Simulation summary

At the r2SCAN level, a neutral vacancy on the N sublattice (next to 4 Al) in GaAl2N3 (space group I-4m2) (54-site supercell, all Δμ = 0 relative to the elemental phases) shows a defect formation energy of 6.46 eV. At the PBEsol level, a neutral native P interstitial in ordered In0.375Ga0.25Al0.375P (space group Pm) (32-site supercell, all Δμ = 0 relative to the elemental phases) shows a defect formation energy of 2.70 eV.